Simulation summary

formula & symmetry & system & functional & remark & result \\
\hline
rhombohedral Sc$_4$Ir$_2$Cu & No. 166 & - & DFT (LDA) & - & V/N 17.5 Å³/atom \\
orthorhombic VGa & No. 65 & - & DFT (r2SCAN) & - & bulk modulus 163 GPa \\
rhombohedral In$_2$Al$_3$N$_5$ & No. 160 & external pressure of 10 GPa & DFT (r2SCAN) & - & change in cell volume -5.035 % \\
tetragonal BaPbO3 & I4/mcm & - & Hartree-Fock+SOC & - & calculated electronic band gap 6.83 eV \\
alpha′-Ag$_3$In & - & - & DFT (LDA) & - & density of states within about 0.2 eV of the Fermi energy 0.308 states/eV per atom; mean Fermi velocity ⟨v$_F$⟩ 11.93 10⁵ m/s \\
cubic Ti$_6$RhNi & No. 200 & - & MACE-MPA-0 (machine-learned potential) & - & ΔE$_f$ -0.31 eV per atom \\
orthorhombic MgNiO$_2$ & No. 47 & ε_[001] = -3%, uniaxial & DFT (r2SCAN) & - & V/N 9.0 Å³/atom \\
B1 Cl2 K1 Se3 Zn2 & R32 & - & DFT (LDA) & - & effective mass of electrons 1.21 m_e \\
LiAlI4 & I-4 & - & DFT (r2SCAN) & - & calculated electronic band gap 4.18 eV \\
rhombohedral VAlO$_3$ & No. 148 & - & AM05 & - & density of states within about 0.2 eV of the Fermi energy 0.611 states/eV per atom; spin polarization near the Fermi level 99.77 %; maximum atom-resolved spin moment 1.796 μ_B \\
trigonal Ga$_6$P$_2$AsSb$_3$ & No. 156 & - & SevenNet-l3i5 (machine-learned potential) & - & lowest q = 0 optical phonon frequency ν$_{opt}$ (minus sign if imaginary) 29.59 cm⁻¹ \\
tetragonal WRh & No. 123 & - & hybrid DFT (HSE06) & doubtful: it includes the strain energy of another functional's geometry & ΔE$_f$ -0.22 eV per atom \\
Mg3Y2Zr & P4/mmm & - & DFT-PBEsol & - & elastic stiffness constant C$_{33}$ 56.73 GPa; elastic stiffness constant C$_{44}$ 49.29 GPa; ħω_p (directional average) 2.276 eV; intraband plasma frequency ω$_p$ (E ∥ ab) 2.105 eV; bare c-axis plasma frequency ω$_p$,c 2.586 eV; bulk resistivity × MFP, directional mean 20.29 10⁻¹⁶ Ω m² \\
hexagonal Ti$_6$Si$_2$As & No. 189 & - & DFT (r2SCAN) & - & ΔE$_f$ -0.81 eV per atom \\
tetragonal Pb$_2$SSe & No. 115 & - & DFT (r2SCAN) & - & V/N 37.9 Å³/atom \\
rhombohedral CaMnSi$_2$O$_6$ & No. 148 & -3% uniaxial deformation along [11$\bar{2}$0], cell otherwise fixed & PBEsol+DMFT & - & largest long-lived d-shell local moment in the paramagnetic state 4.860 μ_B; max. d-shell μ$_{inst}$ 4.874 μ_B \\